Calculated properties

Formula	System	Theory	Remark	Result
8-formula-unit perovskite BaTiO3 cell containing 1 Zn and 2 Nb in place of Ti atoms	minimum-energy arrangement among those tried, cell and ions relaxed to zero stress, Cm, pseudocubic directions a ≤ b ≤ c, single-domain state, fixed cell, 0 K	r2SCAN+rVV10 with PBEsol's Born charges and ε∞	this method missed its lab check; the cell is polar, so this may be a frozen ferroelectric's response	permittivity between fields of ±1 MV/cm (along a) 103; polarization induced by 1 MV/cm (along a, in the stiffer sense) 6.39 μC/cm²; energy density stored at 1 MV/cm (along a, in the stiffer sense) 2.78 J/cm³; polarization induced by 1 MV/cm (along a, in the softer sense) 11.61 μC/cm²; energy density stored at 1 MV/cm (along a, in the softer sense) 5.05 J/cm³
O/GaAs(110) with 0.7 O atoms nm⁻² adsorbed on the originally clean surface	A = 1.35 nm² per surface cell	r2SCAN+rVV10	a rebuilt layer, which a real surface needn't reach; from a provisional projection	mean O-Ga ICOHP (added O bonded to 3 Ga) -4.76 eV; mean O-Ga bond order ICOBI (added O bonded to 3 Ga) 0.59